Computed values

formula & symmetry & system & method & result \\
\hline
Gd$_{2}$Cs$_{2}$Sb$_{2}$Se$_{9}$ & C2/m, #12 & - & r2SCAN+rVV10 & shear modulus G 13 GPa; modulus of elasticity 34 GPa \\
Al$_{4}$La & I4/mmm, #139 & (112) surface plane & r²SCAN & r²SCAN adsorption energy of O -1.917 eV \\
Ga$_{2}$CuEu & Cmcm, #63 & - & r2SCAN+rVV10 & net spin moment 0.00 Bohr magnetons per atom \\
PtBa & P6$_{3}$/mmc, #194 & neutral Pt monovacancy ($\mathrm{V_{Pt}}$) & r²SCAN & ΔM$_{tot}$ per vacancy 0.00 Bohr magnetons \\
In$_{5}$IrSc & P4/mmm, #123 & (112) surface plane & r²SCAN & γ$_{surf}$ 0.76 J/m^2 \\
Os$_{6}$Sr$_{4}$O$_{19}$ & I23, #197 & - & r²SCAN & site magnetic moment (max.) 0.61 Bohr magnetons; net magnetization 0.00 T; energy of the lowest non-ferromagnetic order relative to the ferromagnetic state -43 meV per magnetic atom \\
TaTiN$_{3}$ & Pnma, #62 & (100) surface plane & r²SCAN & γ$_{surf}$ 1.00 J/m^2 \\
FeB-type MnB & Pnma & (211) surface & r²SCAN & γ$_{surf}$ 2.68 J/m^2 \\